Simulation summary

ordered MoSe₀.₅Te₁.₅ [Pm] by SG4 (remark: doubtful: it includes the strain energy of another functional's geometry) => heat of formation -0.37 eV per atom
Co1 Ni2 Pt12 [I4/m] by r2SCAN => heat of formation -0.07 eV per atom
ordered Sn₀.₅Ge₀.₅SSe [P2₁/m], freestanding sheet, layer number N = 1 by rVV10 => heat of formation -0.16 eV per atom
La10 N2 O4 S1 Se7 [Cm] by PBEsol => heat of formation -2.48 eV per atom
Pt1 Rh1 W1 [I4mm] by MS-PBEl (remark: doubtful: it includes the strain energy of another functional's geometry) => heat of formation -0.27 eV per atom
ordered BaInAs₀.₇₅P₀.₂₅ [Pm] by PBEsol => heat of formation -0.82 eV per atom
Sn5Si6Ge [P1] by LDA (remark: doubtful: it includes the strain energy of another functional's geometry) => heat of formation 0.19 eV per atom
HfSiC2 [P63mc] by PBEsol => heat of formation -0.05 eV per atom
RuCo4Si5 [Cmmm] by PET-OMat-S (machine-learned potential) => heat of formation -0.42 eV per atom
ScTiRu6B [F-43m] by SOGGA => heat of formation -0.23 eV per atom
Bi1 Br1 Ca4 Te2 [I4/mmm] by r2SCAN => heat of formation -1.75 eV per atom
CuAg3V4O12 [Immm] by PBEsol => heat of formation -1.62 eV per atom
Sr2TaNO3 [Cmcm] by WC (remark: doubtful: it includes the strain energy of another functional's geometry) => heat of formation -2.89 eV per atom
Ca2Cu3Zn [P63/mmc] by r2SCAN => heat of formation -0.13 eV per atom
Ca1 Mg1 O4 [P2₁/c] by PBEsol => heat of formation -1.91 eV per atom
Cu1 Ni2 P3 V18 [P3] by HSE06 (remark: doubtful: it includes the strain energy of another functional's geometry) => heat of formation -0.40 eV per atom
Al1 Ga2 Y6 [P6̄2m] by HSE06 (remark: doubtful: it includes the strain energy of another functional's geometry) => heat of formation -0.42 eV per atom
As1 Li1 Sn1 [R3̄m] by N12 => heat of formation -0.28 eV per atom
Ba2 H3 N3 Sr4 [C2/m] by TPSS (remark: doubtful: it includes the strain energy of another functional's geometry) => heat of formation -0.61 eV per atom
Ca1 Ir1 Sn1 [P4/nmm] by PBEsol => heat of formation -0.56 eV per atom
AgAuS2 [P21/c] by HSE06 => heat of formation -0.08 eV per atom
Hg2Zn3Te5 [Cm] by LDA (remark: doubtful: it includes the strain energy of another functional's geometry) => heat of formation -0.29 eV per atom
Bi1 O1 S1 [I4/mmm] by HSE06 (remark: doubtful: it includes the strain energy of another functional's geometry) => heat of formation -0.73 eV per atom
TaTi3Rh4Cu16 [P-43m] by PET-OMat-S (machine-learned potential) => heat of formation -0.15 eV per atom
Hf1 Ir2 Mg1 [P4/mmm] by HSE06 (remark: doubtful: it includes the strain energy of another functional's geometry) => heat of formation -0.99 eV per atom
Mg1 Pb3 S2 Se2 [R3m] by PET-MAD-S 1.6 (machine-learned potential) => heat of formation -0.88 eV per atom
ordered HfS₁.₇₅Se₀.₂₅ [Cm] by rVV10 => heat of formation -1.64 eV per atom
Cs2 Pd1 Sb2 [Cmcm] by LAK (remark: doubtful: it includes the strain energy of another functional's geometry) => heat of formation -0.61 eV per atom
U2Fe2Sn [P4/mbm] by HSE06 (remark: doubtful: it includes the strain energy of another functional's geometry) => heat of formation 0.38 eV per atom
La2 O6 Sc1 Y1 [P2₁/c] by SevenNet-0 (machine-learned potential) => heat of formation -3.53 eV per atom
Ag2 Au2 Cu1 Ni4 [C2/m] by PBEsol => heat of formation 0.13 eV per atom
orthorhombic perovskite SrMoO₃ [Imma] by MS1 => heat of formation -2.45 eV per atom; vs measured: SrMoO3 (Pm-3m): formation enthalpy = -306 kcal/mol (298 K)